crystal  case  functional  remark  electric quadrupole coupling constant C_Q of the O-17 nucleus [MHz]  quadrupolar asymmetry
amorphous InGaZnO4 (cooled at 3 K/ps)  O atom (bonded to 2 In, 1 Ga and 1 Zn at 1.85 to 2.52 Å), defect-free, quenched sample 8  r²SCAN  such values missed their lab check; a learned potential made the glass  3.21  0.33